Simulation summary

- TiNbCN in I41md: PET-OMat-S (machine-learned potential) formation enthalpy -1.07 eV atom⁻¹
- TaNbC in P3m1: r²SCAN formation enthalpy -0.68 eV atom⁻¹